First-principles data

Task: estimate the r²SCAN result for BaSrCo4P8 (P4/mmm, no. 123).
Answer: average DOS within approximately ±0.4 eV of the Fermi level 0.554 states/eV per atom

Task: estimate the optPBE-vdW result for CoPdSn6 (R-3, no. 148).
Answer: atomic volume 24.8 Å³ per atom

Task: estimate the N12-SX result for GaAlAsSb (Pmc21, no. 26).
Answer: calculated bandgap 0.91 eV

Q: What does MACE-MPA-0 (machine-learned potential) give for FeGaZn (Pmmm, no. 47) (remark: without LO-TO splitting)?
A: The ω_max(Γ) is 283 cm⁻¹.

Q: What does PET-OMat-S (machine-learned potential) give for AlInTa2O8 (Cm, no. 8) (remark: without LO-TO splitting)?
A: The ω_max(Γ) is 923 cm⁻¹.

Q: What does HSE06+D3 give for ZrSn2S4Se2 (Cm)?
A: The minimum distance from Se to its nearest neighbors is 2.641 Å and the first-shell Se bond distance (max.) is 2.798 Å.

Task: estimate the r²SCAN result for Zr3TiCo4Ge4 (Pm) (+1.6% uniaxial strain along [100]).
Answer: average DOS within approximately ±0.4 eV of the Fermi level 0.678 states/eV per atom, elastic strain energy 2.335 meV/atom and uniaxial normal stress (compression negative) 3.243 GPa

Q: What does optB88-vdW give for C7H6FN3O4S2 (P1, no. 1) (+1.2% (001) biaxial strain) (remark: doubtful)?
A: The average electron effective mass is 7.89 mₑ.